Calculated properties

Task: estimate the SevenNet-0 (machine-learned potential) result for Sn-site Bi (Bi<sub>Sn</sub>) in Sn<sub>2</sub>Rh in #140 (1 in every 16 substituted).
Answer: energy of substitution 0.41 eV